Calculated properties

Q: What does r2SCAN give for wz-AlN with a cation-site B concentration of 16.7% (zero pressure, one Al40B8N48 SQS, single-domain state) (remark: not checked against measurements)?
A: The elastic constant C11 is 436 GPa, the elastic constant C12 is 145 GPa, the elastic constant C13 is 118 GPa, the elastic constant C33 is 401 GPa and the elastic constant C44 is 133 GPa.

Task: estimate the DD-PBE0 on HSE06 geometries result for the Ta interstitial in monoclinic HfO2 (P21/c) (q = 0, S = 1/2, approximately C1 symmetry).
Answer: net spin on all the Hf atoms 0.37 electrons, net spin on all the O atoms 0.27 electrons and net spin on all the Ta atoms 0.37 electrons

Task: estimate the ωB97M-V/SMD//B3LYP-D4 result for aqueous-phase scission of the silicon–oxygen bond in Si(OH)F2-OSiH3 (a molecular model for SiO2) by the HF2⁻ ion (explicit solvation by 3 further H2O, 1 mol dm⁻³ etchant, by an associative mechanism) (remark: this method missed its lab check).
Answer: gas-phase electronic part of the Gibbs energy barrier at 25 °C 71.9 kJ/mol, continuum solvation part of the Gibbs energy barrier at 25 °C -40.9 kJ/mol, zero-point part of the Gibbs energy barrier at 25 °C -3.9 kJ/mol, thermal enthalpy part of the Gibbs energy barrier at 25 °C -2.8 kJ/mol and entropic (-TΔS) part of the Gibbs energy barrier at 25 °C 7.1 kJ/mol

Q: What does rev-vdW-DF2 give for a 5-layer stack of MoS2 in AbA BcB AbA BcB CaC stacking (stacking sequence read from the bottom up, capital letters denote anions) (remark: not checked against measurements)?
A: The mean electrostatic potential at layer 2's atoms minus layer 1's (from the bottom) is -51.2 mV, the mean electrostatic potential at layer 3's atoms minus layer 2's (from the bottom) is 60.2 mV, the mean electrostatic potential at layer 4's atoms minus layer 3's (from the bottom) is -62.0 mV and the mean electrostatic potential at layer 5's atoms minus layer 4's (from the bottom) is -71.2 mV.

Task: estimate the a mean-field microkinetic model on optB88-vdW//rev-vdW-DF2 (worse than guessing on published processes) result for thermal ALD of Mo on Mo(110) from MoCl5, then Si2H6 (doses: 10 Pa for 2 s then 100 Pa for 10 s, with 5 s purges) (remark: this model missed its lab check; some by-products' volatility is assumed; the window has gaps).
Answer: highest temperature of the ALD window (scanned from 50 to 400 °C) 400 °C

Q: What does r2SCAN-D4//ωB97X-D3(BJ) give for gaseous SiF4(PMe3) (name: tetrafluoro(trimethylphosphine)silicon) (remark: not checked against measurements; the ion is at best metastable; a dipole-bound anion wouldn't show in this basis)?
A: The adiabatic electron affinity (the anion is in loosely held pieces) is -0.20 eV.

Q: What does HSE06 on r2SCAN geometries give for an O atom (bonded to 1 Ga and 3 Zn at 1.83 to 2.27 Å) in In-Ga-Zn oxide (amorphous, 1:1:2 metal atomic ratio) (defect-free, melt-quenched sample 4) (remark: such values missed their lab check; a learned potential made the glass)?
A: The quadrupole coupling C_Q of ¹⁷O is -2.59 MHz.

Task: estimate the HSE06 result for an O vacancy whose neighbors include 2 N in place of 2 O, near the interface of a-HfO2 on a-In2O3 (1.3 Å into the a-In2O3 from interface 1) (remark: one site in one model; this method missed its lab check).
Answer: isotropic N-14 hyperfine coupling of the atom with the most spin (charge state +1) 21.2 MHz

Task: estimate the PBE0-D3(BJ) result for the gas-phase reaction SiMe3(SMe) → SiMe3 + SMe (remark: not checked against measurements).
Answer: bond dissociation enthalpy at 298 K 362.3 kJ/mol and reaction entropy at 298 K and 1 bar 164 J/(mol K)

Task: estimate the scalar-relativistic Hartree-Fock result for the nitrogen–palladium neutral-atom pair in isolation (lowest state found, referenced to the free atoms) (remark: not checked against measurements).
Answer: interaction energy (0.15 Å apart) 10557.9 eV, interaction energy (0.2 Å apart) 6193.0 eV, interaction energy (0.25 Å apart) 3873.7 eV, interaction energy (0.3 Å apart) 2527.1 eV, interaction energy (0.35 Å apart) 1719.7 eV and interaction energy (0.4 Å apart) 1217.8 eV

Task: estimate the PBEsol result for W-site Os impurity at the screw dislocation (b = 1/2⟨111⟩) in W (Im-3m) (b = 1/2⟨111⟩, line direction ⟨111⟩, defect spacing of 8.2 Å along the line) (remark: the same calculation in r2SCAN missed its lab check).
Answer: binding energy to the dislocation (positive if they attract) 0.66 eV

Q: What does r2SCAN+rVV10 give for pseudomorphic Ni on W(110) (remark: this method missed its lab check on wetting)?
A: The energy per atom to add monolayer 1 from the unstrained bulk metal (negative if it wets) is -0.32 eV, the energy per atom to add monolayer 2 from the unstrained bulk metal is 0.42 eV, the energy per atom to add monolayer 3 from the unstrained bulk metal is 0.41 eV, the change in surface energy from the first monolayer, against the bulk metal is -0.72 J/m², the binding energy per atom of the first monolayer against free atoms (positive if bound) is 5.17 eV and the energy per atom to bury the first monolayer under the substrate's top layer is 0.97 eV.

Q: What does HSE06 give for W replacing Si in 4H-CSi (4H polytype, charge +1, spin 1/2, on the quasi-cubic site of Si, about Cs symmetry, nucleus: W with 4 C at 1.98 to 2.01 Å, part of the defect and with the most spin) (remark: transition-metal guests' couplings missed their lab check; much of the isotropic part may be the PAW potential's error; the PAW potential made test molecules' isotropic parts too large; the orbital term is left out, and may be large; the isotropic part lacks core polarization; in a test radical the isotropic part was over 25% off the all-electron value)?
A: The isotropic ¹⁸³W hyperfine coupling a is -92.0 MHz.

Task: estimate the transition-state theory on CCSD(T)//PBE0-D3(BJ) result for the gas-phase reaction AlH2(NHtBu) → AlH2(NH2) + Me2C=CH2 (remark: not checked against measurements).
Answer: log10 of the high-pressure rate constant in s⁻¹ (200 °C) -21.6, log10 of the high-pressure rate constant in s⁻¹ (300 °C) -15.4 and log10 of the high-pressure rate constant in s⁻¹ (400 °C) -11.1

Task: estimate the r2SCAN+rVV10 result for one N2 molecule in amorphous SiC:H with a hydrogen content of 42 at.% (simulation cell Si40C44H60) (lowest-energy site in one cell, centered 2.9 Å from the nearest atom of the pristine glass, shortest contact N–H 2.61 Å) (remark: not checked against measurements; the glass is a bond-switching model).
Answer: solution energy (from the free gas, negative if bound) -0.32 eV and zero-point correction to the solution energy 0.02 eV

Q: What does binary-encounter-Bethe (BEB) theory on Hartree-Fock orbitals with an ωB97M-V threshold give for gaseous NbCl5 (name: niobium pentachloride) (remark: not checked against measurements; Hartree-Fock's electronic state may differ from DFT's)?
A: The peak total electron-impact ionization cross section is 18.3 Å² and the electron energy at the peak of the ionization cross section is 73 eV.

Q: What does ωB97M-V/SMD//B3LYP-D4 give for the aqueous cleavage of the Si-Si bond of Si(OH)F-Si on an edge of a ten-atom cage cut from silicon and capped with H, as on a (100) face (a cluster model of silicon) by water (3 further explicit waters, in pure water, direct path with no adduct) (remark: this method missed its lab check; the change with temperature is unreliable)?
A: The Gibbs energy barrier at 80 °C (largest rise from the reactants or any minimum reached first) is 83.2 kJ/mol, the log10 of the Eyring rate per bond in s⁻¹ (80 °C, in pure water) is 0.6, the Gibbs energy barrier at 160 °C (largest rise from the reactants or any minimum reached first) is 97.5 kJ/mol and the log10 of the Eyring rate per bond in s⁻¹ (160 °C, in pure water) is 1.2.

Task: estimate the PBEsol result for a supported Au_6 cluster on bare α-Al2O3(0001) (without surface reaction) (remark: the same calculation in r2SCAN+rVV10 missed its lab check; the flat form isn't level).
Answer: energy of the heaped or upright form less the flat-lying form 0.64 eV

Task: estimate the r2SCAN result for defect complex of an oxygen vacancy and an added nitrogen atom near the a-Al2O3/a-InGaZnO4 heterointerface (2.4 Å into the a-InGaZnO4 from interface 1) (remark: one site in one model; shallow levels aren't counted; includes a wider rearrangement of the stack; its depth differs with its charge).
Answer: stable charge with the Fermi level at the VBM of amorphous InGaZnO4 3 e and stable charge with the Fermi level at the CBM of amorphous InGaZnO4 -1 e

Task: estimate the rev-vdW-DF2 result for the reaction dmap* → CH3N(CH3)CH2C(CH3)O* + H* on Ni/Si-terminated NiSi(111) (dmap: 1-dimethylamino-2-propoxide) (remark: this method missed its lab check).
Answer: activation barrier from the adsorbed reactant 1.37 eV

Q: What does r2SCAN+rVV10 give for the reaction Si-CH3 + NH3 → Si-NH2 + CH4 of one molecule with one Si-CH3 bond in carbon-doped oxide (SiCOH) with one CH3 per Si (amorphous Si22C22O33H66 model) (for the bond with the lowest-lying transition state identified) (remark: barely checked against measurements; the glass is a bond-switching model; probably about 0.2 eV too low, to judge by coupled cluster on molecules; the molecule may have easier ways to react)?
A: The activation barrier (from the molecule's lowest state beside the bond) is 1.99 eV.

Q: What does LDA on PBEsol geometries give for randomly distributed substitutional Cr on Si sites in Cr3Si (Pm-3n) (6.2 defects per 100 lattice sites, i.e. 25% of the Si sublattice)?
A: The density of states at the Fermi level is 0.81 states/(eV atom).

Q: What does optB88-vdW//rev-vdW-DF2 give for scission of surface-bound CCHCHC into surface-bound CHCHC and a carbon adatom on Ir(211) (remark: the same calculation in rev-vdW-DF2 missed its lab check; a much lower path may exist)?
A: The activation barrier from the adsorbed reactant is 1.21 eV.

Task: estimate the HSE06 (partly with r2SCAN force constants) + T-matrix and Boltzmann transport result for a substitutional P dopant in Ge-I (charge state +1, free-carrier scattering neglected, defect concentration 1 × 10²⁰ cm⁻³) (remark: the same calculation in r2SCAN missed its lab check on dopants that give free carriers).
Answer: reduction of the lattice thermal conductivity at 300 K 12 % and added thermal resistivity at 300 K 2.1 m K/kW

Q: What does r2SCAN+rVV10 on r2SCAN geometries give for Al interstitial in amorphous SiBCN with an H content of 8% (lowest-energy site per supercell, averaged over supercells) (remark: not checked against measurements; the glass is a bond-switching model; the guest binds to a flaw of the glass in some cells; a charge between them is left out, as it didn't stay on the guest; inside a band)?
A: The transition level above valence band (+3/+1) is -0.04 eV.

Q: What does r2SCAN+rVV10 give for polar o-ZrO2 with 6.25% of the cations replaced by Al and 1.56% of the O sites left vacant as compensation ((111) layer under equibiaxial strain of 0%, one Zr30Al2O63 special quasi-random cell, domain-wall-free switching through Pbcm with oxygen displaced across the cation layers) (remark: this method missed its lab check; real films switch at far lower fields)?
A: The intrinsic coercive field from the path's steepest slope (forward) is 15.6 MV/cm and the intrinsic coercive field from the path's steepest slope (backward) is 13.3 MV/cm.

Task: estimate the PBE0-D3(BJ)//ωB97X-D3(BJ) result for the gas-phase dissociative ionization e⁻ + Pt(CO)2(PF3) → Pt(CO)(PF3) + CO⁺ + 2 e⁻ (remark: not checked against measurements).
Answer: thermochemical threshold energy at 0 K 15.27 eV

Task: estimate the scalar-relativistic ωB97M-V result for an isolated pair of neutral Si and Kr atoms (lowest electronic state found, relative to the separate atoms) (remark: not checked against measurements).
Answer: interaction energy (0.5 Å apart) 1046.2 eV, interaction energy (0.6 Å apart) 593.2 eV, interaction energy (0.7 Å apart) 354.3 eV, interaction energy (0.8 Å apart) 227.7 eV, interaction energy (0.9 Å apart) 153.7 eV and interaction energy (1 Å apart) 106.3 eV

Q: What does r2SCAN + SOC give for Al2NiY (Cmcm) (r2SCAN-relaxed structure, a < c < b)?
A: The product ρλ of resistivity and mean free path (constant mean free path, along a) is 12.1 ×10⁻¹⁶ Ω m², the product ρλ of resistivity and mean free path (constant mean free path, along b) is 19.8 ×10⁻¹⁶ Ω m², the product ρλ of resistivity and mean free path (constant mean free path, along c) is 27.6 ×10⁻¹⁶ Ω m² and the product ρλ of resistivity and mean free path (constant mean free path, from the conductivity's mean over directions) is 17.7 ×10⁻¹⁶ Ω m².

Task: estimate the r2SCAN+rVV10 result for one Ar atom in non-crystalline GeS2 (bottleneck of one cell, d(center–nearest atom) = 2.53 Å in the unperturbed host, guest–host d_min = 3.02 Å for Ar···S) (remark: a learned potential made the glass; the top is approximate, as no saddle converged).
Answer: length of the hop over the barrier 4.4 Å, largest net move of an atom of the glass in the hop over the barrier 1.0 Å, barrier of that single hop from its shallower side (at coarser settings) 0.22 eV and barrier of that single hop from its deeper side (at coarser settings) 0.35 eV

Task: estimate the ωB97M-V//ωB97X-D3(BJ) result for the SiH3⁺ + HfCl3 + 2e⁻ fragmentation channel of gas-phase Hf(SiH3)Cl3 under electron impact (remark: not checked against measurements).
Answer: thermochemical threshold energy at 0 K 10.65 eV

Task: estimate the HSE06 on r2SCAN geometries result for an O atom (bonded to 1 Ga and 2 Zn; 3.76 Å from the defect) at an O vacancy (charge 0; the missing O was bonded to 1 Ga and 2 Zn; nearest metals Ga at 1.4 Å, Zn at 1.6 Å, Zn at 2.2 Å, Ga at 3.1 Å and Ga at 3.5 Å) in non-crystalline Ga-Zn oxide of metal composition Ga:Zn = 1:1 (remark: such values missed their lab check; a learned potential made the glass).
Answer: quadrupole coupling C_Q of ¹⁷O 4.74 MHz